Calculated properties

B3 ZnO, +4.5% uniaxial strain along [001]
functional: PET-OMat-S (machine-learned potential)
mean lattice thermal conductivity at 300 K: 48.69 W/(m K)
lattice thermal conductivity across the c axis at 300 K: 45.87 W/(m K)
lattice thermal conductivity along the c axis at 300 K: 54.33 W/(m K)
mean lattice thermal conductivity at 300 K with a single isotope of each element: 53.11 W/(m K)
expt.: unstrained ZnO (P63mc): thermal conductivity 60 W/(m K) (ceramic, 298 K, 0.5% porosity), thermal conductivity 54 W/(m K) (single crystal, along c, 300 K); unstrained ZnO (wurtzite, P63mc): thermal conductivity 60 W/(m K) (in the basal plane)

Al2PSb (R3m), at 1 GPa
functional: PET-MAD-S 1.6 (machine-learned potential)
mean lattice thermal conductivity at 300 K: 22.03 W/(m K)
lattice thermal conductivity across the c axis at 300 K: 27.36 W/(m K)
mean lattice thermal conductivity at 300 K with a single isotope of each element: 22.21 W/(m K)

tetragonal ordered Mg0.5Zn0.5S (I-42d)
functional: r2SCAN
mean lattice thermal conductivity at 300 K: 14.13 W/(m K)
lattice thermal conductivity across the c axis at 300 K: 13.80 W/(m K)
lattice thermal conductivity along the c axis at 300 K: 14.79 W/(m K)
mean lattice thermal conductivity at 300 K with a single isotope of each element: 14.60 W/(m K)

trigonal Ga2AlPAs2 (P3m1), -0.75% biaxial strain in the (0001) plane
functional: PET-OMat-S (machine-learned potential)
mean lattice thermal conductivity at 300 K: 28.84 W/(m K)
lattice thermal conductivity across the c axis at 300 K: 31.86 W/(m K)
lattice thermal conductivity along the c axis at 300 K: 22.79 W/(m K)
mean lattice thermal conductivity at 300 K with a single isotope of each element: 29.26 W/(m K)

rhombohedral ordered Sc0.4In0.2Al0.4N (R-3m), at 8 GPa
functional: PET-OMAD-S (machine-learned potential)
mean lattice thermal conductivity at 300 K: 16.16 W/(m K)
lattice thermal conductivity across the c axis at 300 K: 18.51 W/(m K)
lattice thermal conductivity along the c axis at 300 K: 11.47 W/(m K)
mean lattice thermal conductivity at 300 K with a single isotope of each element: 16.18 W/(m K)

Al2PAs (P3m1), at 2 GPa
functional: PET-MAD-S 1.6 (machine-learned potential)
mean lattice thermal conductivity at 300 K: 67.32 W/(m K)
lattice thermal conductivity across the c axis at 300 K: 74.41 W/(m K)
lattice thermal conductivity along the c axis at 300 K: 53.14 W/(m K)
mean lattice thermal conductivity at 300 K with a single isotope of each element: 67.32 W/(m K)

2H-YCuO2 (P63/mmc), +1.6% biaxial strain in the (10-10) plane
functional: PET-OMat-S (machine-learned potential)
mean lattice thermal conductivity at 300 K: 16.45 W/(m K)
lattice thermal conductivity across the c axis at 300 K: 13.08 W/(m K)
lattice thermal conductivity along the c axis at 300 K: 23.18 W/(m K)
mean lattice thermal conductivity at 300 K with a single isotope of each element: 16.57 W/(m K)

tetragonal AlBN2 (P-4m2), at 7.5 GPa
functional: PET-OMat-S (machine-learned potential)
mean lattice thermal conductivity at 300 K: 142.7 W/(m K)
lattice thermal conductivity across the c axis at 300 K: 162.8 W/(m K)
lattice thermal conductivity along the c axis at 300 K: 102.4 W/(m K)
mean lattice thermal conductivity at 300 K with a single isotope of each element: 146.8 W/(m K)